Simulation summary

Within DFT (r2SCAN), monoclinic Cu2SiS3 [Cc] (remark: signs depend on the cell's orientation) is found to have a piezoelectric coefficient d31 of -0.4 pC/N, a piezoelectric coefficient d32 of -0.3 pC/N, a piezoelectric coefficient d33 of -1.0 pC/N and a piezoelectric coefficient d35 of -0.3 pC/N.

Within r2SCAN+U+rVV10 and HSE06, MoOF3 [Cm] (remark: signs depend on the cell's orientation) is found to have a piezoelectric coefficient d31 of -8.2 pC/N, a piezoelectric coefficient d32 of 7.0 pC/N, a piezoelectric coefficient d33 of -10.1 pC/N and a piezoelectric coefficient d35 of 26.4 pC/N.

CuCrS₂ [R3m] was studied in r2SCAN and PBEsol+U (remark: signs depend on the cell's orientation), where its piezoelectric coefficient d15 equals 1.6 pC/N, its piezoelectric coefficient d22 equals -1.6 pC/N, its piezoelectric coefficient d31 equals 0.6 pC/N and its piezoelectric coefficient d33 equals -1.9 pC/N.

Mn₃TiO₈ [P6₃mc] was studied in r2SCAN+U and HSE06 (remark: signs depend on the cell's orientation), where its piezoelectric coefficient d15 equals 5.2 pC/N, its piezoelectric coefficient d31 equals 0.8 pC/N and its piezoelectric coefficient d33 equals 2.7 pC/N.

AlSe [P6̄m2] was studied in r2SCAN+rVV10 and r2SCAN (remark: signs depend on the cell's orientation), where its piezoelectric coefficient d22 equals 1.3 pC/N.

TlVO₂(SO₄)·3H₂O [P2₁] was studied in DFT (r2SCAN) (remark: signs depend on the cell's orientation), where its piezoelectric coefficient d34 equals -0.1 pC/N and its piezoelectric coefficient d36 equals 8.4 pC/N.

Within r2SCAN+rVV10 and r2SCAN, W₃MoSe₄S₄ [P3m1] (remark: signs depend on the cell's orientation) is found to have a piezoelectric coefficient d15 of 0.0 pC/N, a piezoelectric coefficient d22 of 0.3 pC/N, a piezoelectric coefficient d31 of 0.0 pC/N and a piezoelectric coefficient d33 of 0.0 pC/N.

Sr₃Cr₂TiO₉ [C2] was studied in r2SCAN+U and PBEsol+U (remark: signs depend on the cell's orientation), where its piezoelectric coefficient d14 equals 0.5 pC/N, its piezoelectric coefficient d16 equals 0.4 pC/N, its piezoelectric coefficient d21 equals 0.6 pC/N, its piezoelectric coefficient d22 equals -0.9 pC/N, its piezoelectric coefficient d23 equals 0.6 pC/N and its piezoelectric coefficient d25 equals 2.4 pC/N.